Simulation summary

Calculations on an Ir2Co5(11-20) slab (space group R-3m, rhombohedral) (5.2 Å thick) with PBEsol yield an electronic density of states near the Fermi level (within about 0.2 eV) of 1.336 states/eV per atom, an electron spin polarization in an energy window around EF of -26.68 % and a largest local spin magnetic moment μ_spin of 1.903 μB.

Calculations on KFeTi2O6 (space group C2/c, monoclinic) with HSE06 (remark: not the ground state) yield a computed maximum gap around the Fermi energy of 3.897 eV, a computed energy gap between occupied and unoccupied states of 3.897 eV and a largest local spin magnetic moment μ_spin of 3.954 μB.

Calculations on a neutral Ni vacancy in Co5NiCu2 (space group Pmm2) (32-atom cell) with HISS (remark: doubtful: the cells may be in different spin or electronic states, so their differences needn't come from the stated change) yield an electronic density of states near the Fermi level (within about 0.4 eV) of 0.267 states/eV per atom, an electron spin polarization in an energy window around EF of -19.52 %, a total spin magnetic moment of the cell of 41.65 μB and a largest local spin magnetic moment μ_spin of 2.262 μB.

With r2SCAN+rVV10, we obtain for a neutral Zn vacancy in YZnGeN3 (space group Cc, monoclinic) (36-site supercell) a total spin magnetic moment of the cell of 2 μB and a largest local spin magnetic moment μ_spin of 0.588 μB.

Calculations on a neutral Cd vacancy in MgCdHgTe3 (space group P-4m2) (24-atom cell) with vdW-DF2 (remark: doubtful) yield a total spin magnetic moment of the cell of 0.245 μB and a largest local spin magnetic moment μ_spin of 0.083 μB.

With HSE06, we obtain for a MgScPd4Ga2(10-10) slab (space group R-3m, rhombohedral) (5.1 Å thick) an E_vac − EF of 3.9 eV.

With HSE06, we obtain for a Ti2VGe2(101) slab (space group P4/mbm, tetragonal) (10.8 Å thick) an E_vac − EF of 4.1 eV.

With HISS, we obtain for Ag2CuAsSe4 (space group I-4, tetragonal) a computed maximum gap around the Fermi energy of 1.174 eV and a computed energy gap between occupied and unoccupied states of 1.174 eV.

Calculations on the (010) surface of SrScAgTe3 (space group P21/m) (8.5 Å film) with AM05 yield a computed minimum vertical band gap of 1.341 eV.

Calculations on the (001) surface of IrSnSe (space group P21/c) (8.9 Å film) with mTASK yield a computed Eg of 0.0 eV.

Calculations on a neutral Mg vacancy in MgTiCu4 (space group F-43m, cubic) (24-site supercell) with rev-vdW-DF2 yield an electronic density of states near the Fermi level (within about 0.4 eV) of 0.742 states/eV per atom.

Calculations on a neutral Te-on-In antisite in Ni2InTe (space group Pbcm) (32-atom cell, from the pure elements) with MACE-MPA-0 (machine-learned potential) yield an E_form of -0.4 eV.

With r2SCAN+SOC, we obtain for a substitutional Ta impurity at the Al site in B8 AlAs (1 of 18 replaced) an electronic density of states near the Fermi level (within about 0.4 eV) of 0.198 states/eV per atom.

With HSE06, we obtain for a neutral Ga vacancy (site 1 of 2) in YGa6Al (space group P4/mmm, tetragonal) (64-site supercell) an electronic density of states near the Fermi level (within about 0.4 eV) of 0.354 states/eV per atom.

With PBEsol, we obtain for a slab cut parallel to the (001) plane of YPt4Ge (ca. 14 Å thick, in the ordered crystal's own setting, outermost Y sites occupied by La) an E_vac − EF of 3.3 eV.

Calculations on a V4Ni2P3(010) slab (space group Amm2, orthorhombic) (20.9 Å thick) with HSE06 yield an E_vac − EF of 4.1 eV.

Calculations on a Co2Sb3(11-20) slab (space group R-3c, rhombohedral) (9.6 Å thick) with HSE06 (remark: doubtful: it includes the strain energy of another functional's geometry) yield a surface energy γ of 1.2 J/m².

Calculations on a neutral Al vacancy (next to 8 Cu) in RuNiCu8Al2 (space group P3m1, trigonal) (36-site supercell) with vdW-DF-cx yield an electronic density of states near the Fermi level (within about 0.4 eV) of 0.573 states/eV per atom.

With PBEsol, we obtain for a neutral Zn vacancy (next to 2 Mo and 8 Zn) in Mo2Zn9Al3 (space group P-3m1, trigonal) (42-site supercell) an electronic density of states near the Fermi level (within about 0.4 eV) of 0.227 states/eV per atom.

With HSE06, we obtain for a CaCoPdGe2(100) slab (space group I-4m2, tetragonal) (4.1 Å thick) a total magnetic moment per atom of 0.3 Bohr magnetons per atom.

Calculations on ZnCd3Hg2S6 (space group P1) with PET-OMat-S (machine-learned potential) yield a bulk modulus K of 53 GPa.

With PBEsol, we obtain for a Fe6Pt5Ni(001) slab (space group Immm, orthorhombic) (16.9 Å thick) an electronic density of states near the Fermi level (within about 0.2 eV) of 0.771 states/eV per atom, an electron spin polarization in an energy window around EF of -41.44 % and a largest local spin magnetic moment μ_spin of 3.110 μB.

Calculations on Hf4Zr3N8 (space group C2/m, monoclinic) with N12 yield an electronic density of states near the Fermi level (within about 0.4 eV) of 0.208 states/eV per atom.

With r2SCAN, we obtain for BaRuP (space group P4/nmm, tetragonal) an a of 4.056 Å, a lattice parameter c of 10.01 Å, a density of 5.433 g/cm^3, an average nearest-neighbor distance of 2.665 Å and a minimum interatomic distance of 2.331 Å.